Calculations on one zinc atom on an unsupported 1T-HfS₂ monolayer with two sulfur vacancies, one on each side, at the closest possible distance (in its adsorbed configuration) with r2SCAN+rVV10 yield a Bader charge of Zn of -0.10 e and a shortest Zn-Hf distance of 2.75 Å.
Calculations on C₂H₆* dissociation to 2 CH₃* on the Si termination of CoSi₂(111) with RPBE//rev-vdW-DF2 (remark: only an estimate, as no saddle converged; the reactant is unbound in this method, so this means little) yield an activation barrier from the adsorbed reactant of 2.38 eV.
Calculations on interstitial vanadium in silicon (net spin moment: 4 μB for charge +1, 5 μB for charge 0) with HISS + one-dimensional multiphonon theory with HSE06 coupling (remark: the spin is unsure; this level is far from its measurements; other routes probably dominate; such values missed their lab check badly, and real capture can be far faster) yield a direct multiphonon capture cross-section at 300 K (electron capture at charge +1) of 2.6e-15 cm².
Calculations on single O vacancy in a freestanding SnO monolayer with DFT-HSE06 (remark: such values missed their lab check) yield a transition level above valence band (-1/-2) of 3.43 eV, a transition level below conduction band (-1/-2) of 0.56 eV and a transition level relative to the vacuum level (-1/-2) of -2.67 eV.
With B2GP-PLYP-D3(BJ)//ωB97X-D3(BJ), we obtain for e + Rh(NH₂)(OAc)₂ → OAc + Rh(NH₂)(OAc)+ + 2e (dissociative ionization, gas phase) (remark: not checked against measurements) a thermochemical threshold energy at 0 K of 11.34 eV.
With DFT-r2SCAN, we obtain for Cu on Ga's site in β-Ga2O3 in C2/m (on the Ga site with 6 O neighbours at a mean 2.00 Å, net spin 2 μB at charge 0 and 1 μB at charge -1) (remark: such values missed their lab check) a relaxation energy (charge 0, from the geometry of charge -1) of 0.83 eV, a Huang Rhys factor (charge 0, from the geometry of charge -1) of 16, an effective phonon energy (charge 0, along the 0/-1 configuration coordinate) of 42 meV, a relaxation energy (charge -1, from the geometry of charge 0) of 0.88 eV, a Huang Rhys factor (charge -1, from the geometry of charge 0) of 18 and an effective phonon energy (charge -1, along the 0/-1 configuration coordinate) of 40 meV.
With HSE06-D3(BJ)//r2SCAN+rVV10, we obtain for the reaction Hf(NMe2)4 → HfC8H24N4(H)* (in which the surface's O-H bond parts, with what it took from the surface in brackets; Hf(NMe2)4 = tetrakis(dimethylamido)hafnium) at a full inhibitor layer of CF3COOH (bound by CF3COOH + OH* → C2O2F3* + H2O; 4.2 per nm²), less one molecule per cell, on a-HfO₂ slab with 6.7 surface OH per nm² (in-plane cell area 1.19 nm²) (remark: not checked against measurements; one patch of a glass that a learned potential made) a reaction energy (from the separated reactants to the adsorbed products) of -1.02 eV.
Calculations on an isolated pair of neutral Na and Te atoms (lowest electronic state found, spin-unrestricted) with scalar-relativistic r2SCAN yield an expectation value of S² (1.3 Å apart) of 0.76, an expectation value of S² (1.4 Å apart) of 0.76, an expectation value of S² (1.5 Å apart) of 0.76, an expectation value of S² (1.6 Å apart) of 0.76, an expectation value of S² (1.8 Å apart) of 0.76 and an expectation value of S² (2 Å apart) of 0.76.